DFT results

r²SCAN gives Hf2TiN3 (space group Immm) a frequency of the lowest Γ-point optical mode (negative values denote imaginary frequencies) of 131.9 cm-1.
GGA-PBEsol predicts that monoclinic Ga4N2PAs (space group Pm, no. 6) has a frequency of the lowest Γ-point optical mode (negative values denote imaginary frequencies) of 58.44 cm-1.
HSE06 gives cubic Pd3In (space group Pm-3m, no. 221) ([001] axis strained uniaxially by -1%) a frequency of the lowest Γ-point optical mode (negative values denote imaginary frequencies) of 115.1 cm-1.
PBEsol+SOC predicts that hexagonal RbY2InS4 (space group P-6m2, no. 187) has a frequency of the lowest Γ-point optical mode (negative values denote imaginary frequencies) of 42.49 cm-1.
PET-MAD-S 1.6 (machine-learned potential) gives Al5N2As3 (space group R3m) a frequency of the lowest Γ-point optical mode (negative values denote imaginary frequencies) of 57.67 cm-1.
HSE06 predicts that rhombohedral BaAuZnIn (space group R3m, no. 160) has a frequency of the lowest Γ-point optical mode (negative values denote imaginary frequencies) of 57.48 cm-1.
GGA-PBEsol predicts that tetragonal ScHfPtZn (space group P4mm, no. 99) has a frequency of the lowest Γ-point optical mode (negative values denote imaginary frequencies) of 97.34 cm-1, a phonon resistivity ρph perpendicular to c at T = 300 K of 40.74 μΩ·cm, a phonon contribution to the c-axis resistivity at 300 K of 64.45 μΩ·cm, an EPC constant λ of 0.535 and an average distance an electron travels between collisions at 300 K of 3.903 nm.
HISS predicts that cubic MgScAgNi (space group F-43m, no. 216) has a frequency of the lowest Γ-point optical mode (negative values denote imaginary frequencies) of 84.01 cm-1.
GGA-PBEsol predicts that rhombohedral Cd2Zn5STe6 (space group R3m, no. 160) has a frequency of the lowest Γ-point optical mode (negative values denote imaginary frequencies) of 19.48 cm-1, an isotropic average of the lattice thermal conductivity tensor at 300 K of 1.810 W m⁻¹ K⁻¹, a lattice thermal conductivity perpendicular to the c axis at 300 K of 1.861 W m⁻¹ K⁻¹ and a directionally averaged lattice thermal conductivity at 300 K without isotope scattering of 1.829 W m⁻¹ K⁻¹.
HSE12s gives SrSnN (space group P4/nmm) a frequency of the lowest Γ-point optical mode (negative values denote imaginary frequencies) of 82.86 cm-1.
PET-MAD-S 1.6 (machine-learned potential) gives orthorhombic BaLaCuS2Se (space group Cmcm, no. 63) a frequency of the lowest Γ-point optical mode (negative values denote imaginary frequencies) of 44.96 cm-1.
rVV10 predicts that rhombohedral tellurium disulfide (TeS2) (space group R-3m, no. 166) (-3% biaxial strain in (0001), no Poisson relaxation) has a frequency of the lowest Γ-point optical mode (negative values denote imaginary frequencies) of 88.83 cm-1.
GGA-PBEsol predicts that rhombohedral FeAuF6 (space group R-3, no. 148) (using the RuAuF6 cell parameters) has a frequency of the lowest Γ-point optical mode (negative values denote imaginary frequencies) of 77.25 cm-1.
r²SCAN predicts that hexagonal Mg2LaZnP3 (space group P6_3/mmc, no. 194) has a frequency of the lowest Γ-point optical mode (negative values denote imaginary frequencies) of 33.44 cm-1.
r2SCAN+D3(BJ) predicts that trigonal AsSeCl (space group P3m1, no. 156) (4 GPa) has a frequency of the lowest Γ-point optical mode (negative values denote imaginary frequencies) of 113.2 cm-1.
LDA gives trigonal AlSCl (space group P3m1, no. 156) ([1-100] axis strained uniaxially by +1.5%) a frequency of the lowest Γ-point optical mode (negative values denote imaginary frequencies) of 68.17 cm-1.